* ZrH2Cl2⁻(g) → ZrHCl2⁻(g) + H(g): ωB97M-V//ωB97X-D3(BJ) (remark: not checked against measurements; a ground state's spin is unsure) dissociation energy at 0 K 3.13 eV
* gas-phase dissociation W(NtBu)2(NMe2)2⁻ → W(NtBu)(NMe2)2⁻ + NtBu: ωB97M-V//ωB97X-D3(BJ) (remark: not checked against measurements) dissociation energy at 0 K 5.18 eV
* gas-phase dissociation P(OEt)⁻ → P⁻ + OEt: ωB97M-V//ωB97X-D3(BJ) (remark: not checked against measurements; a structure keeps a stray imaginary mode) dissociation energy at 0 K 3.22 eV
* gas-phase dissociation Al(C5Me5)Me⁺ → AlMe + C5Me5⁺: ωB97M-V//ωB97X-D3(BJ) (remark: not checked against measurements) dissociation energy at 0 K 4.13 eV